HSE06 hybrid DFT run on interstitial C close to the interfaces between SiO2 and both polar basal faces of 4H-SiC (model 3), 0.6 Å into the amorphous SiO2 from interface 2, the C face, (000-1), of 4H-SiC against SiO2, bonded to 1 C + 1 O at charge +2, bonded to 1 C + 1 H + 2 Si at charge -2 (remark: one site in one model; includes a wider rearrangement of the stack; the defect moves or rebonds away from this site; not converged with the cell's size; this method missed its lab check) finished: transition level above valence band of 4H-SiC (+2/+1) = 0.27 eV, transition level below conduction band of 4H-SiC (+2/+1) = 2.86 eV, transition level above valence band of amorphous SiO2 (+2/+1) = 2.89 eV, transition level below conduction band of amorphous SiO2 (+2/+1) = 4.58 eV, transition level above valence band of 4H-SiC (+1/0) = 0.86 eV, transition level below conduction band of 4H-SiC (+1/0) = 2.28 eV
HISS run on oxygen interstitial (O_i) in the vicinity of the Al2O3–4H-SiC(0001) interface, 5.0 Å deep on the 4H-SiC side of interface 2, C-face 4H-SiC(000-1)/Al2O3, 1 C + 2 Si bonds at q = +2, 3 Si bonds at q = -2 (remark: one site in one model; involves a charge that breaks a bond of the interface's own; the same calculation in HSE06 missed its lab check) finished: transition level above valence band of 4H-SiC (0/-1) = 2.74 eV, transition level above valence band of 4H-SiC (-1/-2) = 3.58 eV